RPBE + transition-state theory with r2SCAN vibrations gives a Si vacancy (VSi) in Pt$_2$Si [I4/mmm] (remark: the same calculation in r2SCAN missed its lab check on diffusion in compounds; a lower path may exist) a log10 of the defect diffusivity in the basal plane in cm²/s at 300 °C of -24.1.